DFT results

| crystal | symmetry | case | functional | remark | hafnium-177 hyperfine interaction tensor eigenvalue closest to zero [MHz] | ¹⁷⁷Hf HFC principal value A_ii (second largest in magnitude) [MHz] | ¹⁷⁷Hf principal hyperfine coupling constant (largest in magnitude) [MHz] |
|---|---|---|---|---|---|---|---|
| monoclinic HfO2 | P21/c | In on Hf's site next to Ta on Hf's site, charge -1, spin 1/2, about C1 symmetry, nucleus: Hf with 7 O at 2.04 to 2.24 Å, 3.41 Å from the atom with the most spin | HSE06 | hardly checked against measurements for such a metal; the isotropic part lacks core polarization | 22.4 | 23.6 | 24.1 |
| ordered Hf0.5Zr0.5O2 | Pc, monoclinic | Ga replacing Hf paired with La replacing Zr, polar orthorhombic phase, Hf and Zr in alternate (001) planes, charge -1, spin 1/2, about C1 symmetry, nucleus: Hf with 7 O at 2.02 to 2.31 Å, 2.12 Å from the atom with the most spin | HSE06 | this charge is never the stable one; the isotropic part lacks core polarization | -2.50 | -6.34 | -6.88 |